DFT results

MgAl2VO6 (P1) | r2SCAN+U | hole effective density of states (Nv) at 300 K 1.1e+21 per cm³ | separation of the two highest valence bands in the VBM spin channel 1.35 eV | energy offset to the valence-band maximum of the other spin channel 1.38 eV
Tl3PaV2Te6 (C2/m) | r2SCAN+rVV10 | hole effective density of states (Nv) at 300 K 2.1e+20 per cm³ | separation of the two highest valence bands in the VBM spin channel 0.05 eV | energy offset to the valence-band maximum of the other spin channel 0.09 eV
Ti2OF5 (P3_221) | r2SCAN+U | hole effective density of states (Nv) at 300 K 3.2e+20 per cm³ | separation of the two highest valence bands in the VBM spin channel 0.02 eV
SrCoF6 (R-3) | r2SCAN+U | hole effective density of states (Nv) at 300 K 5.5e+20 per cm³ | separation of the two highest valence bands in the VBM spin channel 0.04 eV | energy offset to the valence-band maximum of the other spin channel 0.41 eV